Calculated properties

compound & space group & system & theory & result \\
\hline
GaMg$_{2}$Ca$_{3}$ (100) & Cmmm & 8.0 Å film & r²SCAN & DOS within ~0.2 eV of E$_{F}$ 0.803 states/eV per atom \\
Al$_{2}$Ir$_{3}$Mn & P-3m1 & - & HSE & DOS within ~0.2 eV of E$_{F}$ 0.186 states/eV per atom; spin polarisation near the Fermi level 42.18 %; maximum atom-resolved spin moment 4.096 μ_B \\
Ir2AuZn3 & P4/mmm & (110) surface, 8.7 Å film & DFT-LDA & DOS within ~0.2 eV of E$_{F}$ 0.548 states/eV per atom \\
Zr2Co2Sn & P4/mbm & (100) surface, 7.1 Å film & GGA-PBEsol & DOS within ~0.2 eV of E$_{F}$ 0.928 states/eV per atom \\
Zn$_{2}$CuIrBa$_{4}$ (11-20) & P-6m2 & 8.9 Å film & HSEsol & DOS within ~0.2 eV of E$_{F}$ 0.642 states/eV per atom \\
ZnMn$_{2}$C (11-20) & R3m & 5.6 Å film & r²SCAN & DOS within ~0.2 eV of E$_{F}$ 0.420 states/eV per atom; spin polarisation near the Fermi level 0.72 %; maximum atom-resolved spin moment 3.213 μ_B \\
Zr5Fe4Rh & P4/mmm & - & GGA-PBEsol & DOS within ~0.2 eV of E$_{F}$ 0.647 states/eV per atom; spin polarisation near the Fermi level 36.81 %; modulus of rigidity (Hill average) 53.45 GPa; polycrystalline Young's modulus (Hill) 145.1 GPa; second-order elastic constant C$_{11}$ 265.8 GPa; second-order elastic constant C$_{12}$ 107.3 GPa \\
Ba2Cu3O5 & Cmmm & (100) surface, 4.0 Å film & optPBE-vdW & DOS within ~0.2 eV of E$_{F}$ 0.567 states/eV per atom \\